Computed values

Ag3TeS3 in P21/m, V_S[0] (site 1 of 3), 28-atom cell, from the pure elements by r²SCAN -> formation enthalpy 0.7 eV
CaPd2Au10 in P-1, neutral Pd interstitial, 26-atom cell, from the pure elements by r²SCAN -> formation enthalpy 0.7 eV
TaNbW2Co12 in P3m1, V_W[0] (site 2 of 2), 48-atom cell, from the pure elements by r2SCAN+rVV10 (remark: doubtful: it includes the strain energy of another functional's geometry) -> formation enthalpy 1.8 eV
Cs2HgClBr3 in Immm, Hg_i[0], 35-atom cell, from the pure elements by PET-OMAD-S (machine-learned potential) -> formation enthalpy 0.7 eV
Pt3AgZn2 in P4/mmm, Ag_Pt[0] (next to 4 Pt and 8 Zn), 24-atom cell, from the pure elements by r²SCAN -> formation enthalpy 0.9 eV
MgLa2Pt3Sn4 in P-4m2, V_Pt[0] (4-fold site), 30-atom cell, from the pure elements by r2SCAN+SOC (remark: doubtful: it includes the strain energy of another functional's geometry) -> formation enthalpy 2.1 eV
Rb3BiF6 in R3, neutral Rb vacancy (site 2 of 3), 30-atom cell, from the pure elements by GAM (remark: doubtful: it includes the strain energy of another functional's geometry) -> formation enthalpy 4.7 eV
Sc2Au3In in P-3m1, Sc_In[0], 36-atom cell, from the pure elements by HSE (remark: doubtful: it includes the strain energy of another functional's geometry) -> formation enthalpy -0.7 eV
Ba3ZrTa2O9 in P4/mmm, V_Ba[0] (site 1 of 2), 30-atom cell, from the pure elements by r²SCAN -> formation enthalpy 2.3 eV
Sc2ZrGa9 in P4/mmm, O_i[0], 24-atom cell, from the pure elements by SevenNet-0 (machine-learned potential) -> formation enthalpy -2.4 eV
HgZn3S3Se in R3m, Se_S[0] (site 5 of 6), 48-atom cell, from the pure elements by BLYP (remark: doubtful: it includes the strain energy of another functional's geometry) -> formation enthalpy 0.6 eV
MgY3Ni8 in Cm, neutral Ni vacancy (site 2 of 4), 36-atom cell, from the pure elements by r²SCAN -> formation enthalpy 2.0 eV
Nb5Ir7 in Pmm2, V_Nb[0] (site 1 of 3), 24-atom cell, Ir-rich by MS0 (remark: doubtful: it includes the strain energy of another functional's geometry) -> formation enthalpy 1.8 eV
ordered In0.6Al0.4Sb in I-4m2, V_Sb[0] (next to 2 Al and 2 In), 30-atom cell, from the pure elements by r²SCAN -> formation enthalpy 3.1 eV
ordered W1.5Mo1.5Al in R32, V_Mo[0], 32-atom cell, from the pure elements by rev-vdW-DF2 (remark: doubtful: it includes the strain energy of another functional's geometry) -> formation enthalpy 3.5 eV
NbPdGe in P-62m, neutral Nb-on-Pd antisite, 27-atom cell, from the pure elements by r²SCAN -> formation enthalpy -0.2 eV
MgAuF5 in P-1, Mg_i[0], 28-atom cell, from the pure elements by optB86b-vdW (remark: doubtful: it includes the strain energy of another functional's geometry) -> formation enthalpy -5.3 eV
NbW5Mo2 in C2/m, neutral H interstitial, 24-atom cell, from the pure elements by GGA-PBEsol -> formation enthalpy 0.4 eV
Mg2IrSi2 in P4/mbm, V_Si[0], 40-atom cell, from the pure elements by OFR2 (remark: doubtful: it includes the strain energy of another functional's geometry) -> formation enthalpy 2.6 eV
SnGeSi4 in P-3m1, Ge_i[0], 36-atom cell, from the pure elements by PET-OMat-S (machine-learned potential) -> formation enthalpy 2.5 eV
Mg4Rh7As6 in Im-3m, Mg_As[0], 34-atom cell, from the pure elements by LDA (remark: doubtful: it includes the strain energy of another functional's geometry) -> formation enthalpy 0.6 eV
Cu2In in Fd-3m, V_Cu[0], 24-atom cell, In-rich by r²SCAN (remark: doubtful) -> formation enthalpy 1.1 eV
TaRhNi2 in Amm2, C_i[0], 32-atom cell, from the pure elements by AM05 (remark: doubtful: it includes the strain energy of another functional's geometry) -> formation enthalpy 1.4 eV
Ir3Co5 in I4/mmm, neutral Co-on-Ir antisite (next to 8 Co and 4 Ir), 32-atom cell, Ir-rich by GGA-PBEsol -> formation enthalpy 0.0 eV
ScInGa2N4 in C2/m, V_N[0] (next to 3 Ga, 1 In and 2 Sc), 32-atom cell, from the pure elements by GGA-PBEsol -> formation enthalpy 2.8 eV
Cd4Hg3S6Se in R3m, neutral S vacancy (site 1 of 6), 42-atom cell, from the pure elements by HSE (remark: doubtful: it includes the strain energy of another functional's geometry) -> formation enthalpy 3.0 eV
CsKZnSn in P21/m, Sn_Zn[0], 32-atom cell, from the pure elements by vdW-DF2 (remark: doubtful: it includes the strain energy of another functional's geometry) -> formation enthalpy 0.8 eV
Ti4NbCN4 in I4/mmm, V_N[0] (next to 6 Ti), 50-atom cell, from the pure elements by MACE-MPA-0 (machine-learned potential) -> formation enthalpy 2.6 eV
BaMgGe in P213, V_Ba[0], 24-atom cell, from the pure elements by r²SCAN -> formation enthalpy 3.6 eV
Sn3Ge3Se5Te in P1, V_Sn[0] (next to 5 Se and 1 Te), 36-atom cell, from the pure elements by r²SCAN -> formation enthalpy 0.8 eV
La2Zn3MnGe4 in P-4m2, H_i[0], 30-atom cell, from the pure elements by HSE (remark: doubtful: it includes the strain energy of another functional's geometry) -> formation enthalpy 0.7 eV
Ba2TiMoO6 in Fm-3m, V_Ti[0], 40-atom cell, from the pure elements by r²SCAN -> formation enthalpy 5.2 eV